Simulation summary

* V_O near the interface of m-HfO$_{2}$ (001) over amorphous SiO$_{2}$, 0.8 Å into the monoclinic HfO2 from interface 2, total charge 0, reaction: among the atoms of the O vacancy + H2, a step that forms Hf-H: RPBE (remark: one path at one site in one model; a more direct path may be much lower; a doubtful saddle; no saddle lies above both ends; not checked against measurements) TS energy referenced to the separated reactants, neutral site and gas-phase H$_{2}$ 0.34 eV
* Zn2SnO4 (P4122), Zr on Sn's site, in the growth that favours it most, with chemical potentials relative to the elements of -9.04 eV for Zr and -3.41 eV for Sn: r2SCAN with HSE06 band edges (remark: not checked against measurements) formation energy at the VBM for charge state 0 0.71 eV, formation energy ΔE$_{f}$ with the Fermi level at the center of the bandgap 0.71 eV
* 4H-SiC, scandium-oxygen pair (Sc$_{\mathrm{Si}}$–O$_{\mathrm{C}}$), energetically preferred configuration in each charge state: DD-r2SCAN (remark: not checked against measurements) relaxation volume at charge -1, Fermi level at the top of the valence band 11.2 Å^3, relaxation volume of the defect with charge -1, electron chemical potential at the CBM 10.8 Å^3, dE_f/dε_∥ ((001) biaxial strain, tension positive, charge state -1, E$_{F}$ = E$_{VBM}$) -182 meV/%, rate of change of the formation energy with uniaxial-stress tensile strain along [100], q = -1, Fermi energy at the valence band edge, lowest value over orientations -95 meV/%, maximum strain derivative of the defect formation energy over orientations, uniaxial tension along [100], charge state -1, Fermi level at the VBM -27 meV/%
* gaseous Cr(acac), name: (acetylacetonato)chromium: binary-encounter-Bethe (BEB) theory on G0W0 levels//ωB97X-D3(BJ) (remark: not checked against measurements) Maxwellian EII rate coefficient at kT_e = 2 eV 1.3e-15 m³/s, Maxwellian EII rate coefficient at kT_e = 3 eV 6.9e-15 m³/s, Maxwellian EII rate coefficient at kT_e = 5 eV 3.4e-14 m³/s, Maxwellian EII rate coefficient at kT_e = 10 eV 1.6e-13 m³/s
* bare AlN(10-10), reaction Hf(NMe2)4 → Hf(NMe2)3* + NMe2* (dissociative adsorption), 0.93 nm² cell: RPBE//r2SCAN+rVV10 (remark: r2SCAN+rVV10 missed its lab check on barriers; a barrierless path may exist; a higher saddle may lie on the way; a lower path may exist; crowded by its periodic images; the saddle covers only a later part of the step; the saddle covers only part of the step) activation energy of the reverse reaction 0.17 eV
* SiH$_{3}$SiH$_{2}$SiH$_{2}$ adsorbate on the Si-terminated (011) surface of PtSi (axis setting b < a < c) precovered with 5.1 F atoms per nm², surface cell area 1.58 nm²: RPBE//rev-vdW-DF2 (remark: the same calculation in rev-vdW-DF2 missed its lab check on clean surfaces) ΔE$_{form}$ (ref. SiH$_{4}$(g) and H$_{2}$(g)) 0.71 eV, change in adsorption energy relative to the clean surface (positive = weaker binding) 0.98 eV
* the Σ9 (110)/(-7-78)[1-10] asymmetric tilt grain boundary in bcc Ta: PBEsol+SOC + Landauer transport (remark: the same calculation in r2SCAN missed its lab check; may depend on the cell's size) Sharvin-corrected specific resistance 1.08 fΩ m², average electron reflection coefficient, incident from the (110) grain 65.4 %, average electron reflection coefficient, incident from the ($\bar{7}$$\bar{7}$8) grain 65.5 %, conductance per area from the Landauer formula 0.6057 ×10¹⁵ S/m²
* monoclinic InGaZnO$_{4}$ (No. 10), magnesium-lithium pair (Mg$_{\mathrm{Zn}}$–Li$_{\mathrm{Zn}}$), Ga and Zn ordered in rows, charge 0, spin 1/2, about C1 symmetry, nucleus: Ga with 4 O at 1.84 to 1.88 Å, 2.65 Å from the atom with the most spin: PBEsol on HSE06 geometries (remark: the isotropic part lacks core polarization) Fermi contact term for ⁶⁹Ga -20.1 MHz, dipolar hyperfine coupling T(⁶⁹Ga) (A∥ = A$_{iso}$ + 2T) -0.16 MHz
* ZrAl3 (I4/mmm), D023 structure, in shear on (001) along [010], other stresses relaxed: r²SCAN relative volume change at 21% shear strain 3.9 %, relative volume change at 23.4% shear strain 4.7 %, relative volume change at 24.5% shear strain 5.3 %, relative volume change at 24.9% shear strain 5.5 %
* the second transition state in the aqueous cleavage of the Al-O bond of Al(OH)2(H2O)-OAl(OH)2(H2O) (a cluster model of Al2O3) by H3PO4, 3 further explicit waters, etchant at 1 mol/L, a path on which the metal first binds the new group; at this point: Al-O breaks: B3LYP-D4/C-PCM imaginary frequency magnitude 80 cm⁻¹
* the reaction MoCl4* → MoCl3* + Cl* on Si-terminated tetragonal MoSi2(112) precovered with 16.9 Si per nm², 1.24 nm² cell: rev-vdW-DF2 (remark: the layer has a lower arrangement that the search missed; the surface itself rearranges; counts from the reactant's rearranged layer; the barrier may be too low, as DFT didn't follow the whole path) stretched Mo-Cl bond length in the TS geometry (bond breaking) 3.05 Å, magnitude of the imaginary vibrational wavenumber at the saddle point, slab kept rigid 169 cm⁻¹, net charge on the adsorbate at the saddle point (Bader partitioning) -1.43 e, zero-point energy contribution to the forward activation barrier -0.02 eV
* aqueous-phase scission of the silicon–oxygen bond in SiF$_{3}$-OSiH$_{3}$ (a molecular model for SiO$_{2}$) by HF, 1 M etchant, no further explicit water, associative path: DLPNO-CCSD(T)/CBS//B3LYP-D4 plus ωB97M-V/SMD solvation (remark: this method missed its lab check) Gibbs energy of activation at 25 °C taken as the largest increase from the reactants or any preceding minimum 114.6 kJ/mol, log10 of the Eyring rate constant per bond (s⁻¹) at 25 °C and 1 M etchant -7.3
* a shorted capacitor of polar (Pca21) Hf0.5Zr0.5O2 (001) between RuAl(110) electrodes, 8 cation planes thick, ordered alloy, CsCl-type RuAl strained to fit the film, abrupt single-domain model, polarization counted from cubic fluorite, with 1/2 O removed and 1/2 N added for each outermost cation at its top interface, polarized away from the top interface: TASK on r2SCAN+rVV10 geometries (remark: not checked against measurements) n-type Schottky barrier shift at the top interface with respect to the stoichiometric case -0.01 eV
* amorphous HfO$_{2}$ surface with an F coverage of 6.7 nm⁻², ligand transfer F* + Al(C2H5)3 → C2H5* + AlF(C2H5)2, which hands C2H5 to a top Hf atom (originally bonded to 5 F and 1 O), 1.19 nm² surface cell: ωB97M-V//r2SCAN+rVV10 (remark: r2SCAN+rVV10 missed its lab check on barriers; a higher saddle may lie on the way; a lower path may exist; a more strongly bound state lies off this path; one patch of a glass that a learned potential made; the barrier may be largely the molecule's release from another site; the surface is metastable, as it has a lower form) overall energy barrier, desorption included (largest energy rise from any state to any later state) 1.96 eV
* TiSi (Pnma), dissolved Ni, rich limits set by the pure elements or spontaneous vacancies, ignoring other compounds: PBEsol on r2SCAN geometries (remark: the same calculation in r2SCAN missed its lab check; this route is in doubt) Ti-rich equilibrium activation enthalpy of diffusion via V_Si, with its most stable site as the zero of energy 3.97 eV, Si-rich equilibrium activation enthalpy of diffusion via V_Si, with its most stable site as the zero of energy 6.07 eV
* cubic PtAl$_{2}$ (No. 225), vanadium dopant on a platinum site: RPBE on r2SCAN geometries (remark: not checked against measurements) solution energy of V relative to bulk V and bulk Pt 4.32 eV